Simulation summary

Formula & Space group & Case & Method & Remark & Result \\
\hline
SiHCl$_{3}$ on fluorinated α-Al$_{2}$O$_{3}$(0001), bridging F density 15.3 × 10¹⁴ cm⁻² & - & associative (non-dissociative) adsorption at 0.73 nm⁻² & r²SCAN+rVV10 & not checked against measurements & E$_{ads}$ (negative for stable adsorption) -0.32 eV \\
NbC & Fm-3m & Co migration by the vacancy mechanism, on C's site, paired with a vacancy of C & r²SCAN & - & Q$_{B}$(Co, TS) from Bader charge analysis -0.93 e; Co magnetic moment at the saddle point 0.0 μ_B; relaxation volume at the saddle point 11.1 Å^3; minimum Co-C distance at the transition state 1.96 Å; minimum Co-Nb distance at the transition state 2.30 Å \\
H$_{2}$O$_{2}$ on an a-InGaZnO$_{4}$ surface with an OH density of 6.9 nm⁻² & - & associative (non-dissociative) adsorption at 0.86 nm⁻² & r²SCAN+rVV10 & not checked against measurements; one small patch, and a learned potential made the glass; the surface is metastable, as it has a lower form & E$_{ads}$ (negative for stable adsorption) -1.34 eV \\
ruthenium (0001) surface, bare before adsorption, with 5.3 × 10¹⁴ F atoms/cm² adsorbed & - & reaction F(g) → F(surface), lateral cell area of 0.76 nm² & RPBE//r²SCAN+rVV10 & r2SCAN+rVV10 missed its lab check & average reaction energy from zero to this coverage -3.69 eV \\
gaseous SeOBr⁺ & - & cation of: bromooxoselenium & ωB97M-V//ωB97X-D3(BJ) & - & multiplicity of the electronic ground state 1 \\
the aqueous oxidation of the Si-Si bond of Si(BH3⁻)(SiH3)(OH)-SiH3 (a cluster model of silicon with boron) by peracetic acid & - & 3 further explicit waters, etchant at 1 mol/L, one-step oxidation & B3LYP-D4/C-PCM & this method missed its lab check & Gibbs free energy increase at 25 °C between the two points that define the ωB97M-V barrier 86.1 kJ mol⁻¹ \\
isolated ZnO(11$\bar{2}$0) slab of 10 cation planes built from the P6_3mc wurtzite phase & - & adsorbate density 1 HF/29 Å² on each face & r²SCAN+rVV10 & not checked against measurements & E$_{surf}$ (mean of both faces, relative to the crystal and free HF at 0 K) 0.55 J/m2; energy with respect to bulk wurtzite (P63mc) and gas-phase HF at 0 K 99.1 meV per cation; mean HF uptake energy per molecule, relative to the adsorbate-free film (negative if downhill) -1.460 eV \\
F on O's site in amorphous In2O3 & - & at an O site originally bonded to In at 2.09 Å, In at 2.14 Å, In at 2.21 Å, In at 2.27 Å, Fermi level at the conduction band minimum, against ½F2 and ½O2 & HSE06 & a learned potential made the glass; not checked against measurements; one site in one model & charged-state formation energy (q = +1) -1.55 eV \\
bare Cu$_{2}$O (111) substrate & - & Cl atom (bonded to Cu of the surface) of reacted HCl (split into Cl (on Cu) and H (on O)), surface coverage 0.81 nm⁻² & r²SCAN on r²SCAN+rVV10 geometries & another termination may be more stable; the surface is metastable, as it has a lower form; includes a rearrangement of the slab; other products may be lower & Bader effective charge of chlorine in the ground state -0.60 e; Bader charge on core-ionised Cl, counting the hole's positive charge 0.05 e; change in adsorbate Bader electron population from the ground state to the core-hole state (overestimates electron transfer) 0.36 \\
palladium at the coincidence-lattice interface of copper (111) with the (0001) face of β-phase Si$_{3}$N$_{4}$ & - & 1 solute per 0.50 nm², 9:1 surface unit cell match, twist angle 0°, Si$_{3}$N$_{4}$ strain -0.3% and -0.3% & r²SCAN & not checked against measurements; an idealized interface, with no sites tried inside the Si3N4 & solute segregation energy to the lowest-energy site from a substitutional site in bulk Cu (negative if bound) -0.13 eV \\
stepped (0001) surface of 4H-SiC (bilayer step height), all other surface sites capped by H & - & reaction C3H8(g) → CH(CH3)2* + H* (dissociative adsorption) at two neighbouring atoms of a step's edge (bare C and bare C), 2.62 nm² slab cell & r²SCAN+rVV10 & - & R(C-C) in the transition-state geometry, new bond 4.00 Å; d(H–C) at the TS (bond formed) 1.41 Å; TS bond length of the C–H bond that is cleaved 1.39 Å; ν$_{i}$(TS), lower bound 1610 cm^-1 \\
one Fe atom on freestanding single-layer graphene hosting a DV(555-777) defect & - & adsorption configuration, supercell of 70 atoms excluding the adatom & r²SCAN+rVV10 & - & WF, atom side 4.08 eV \\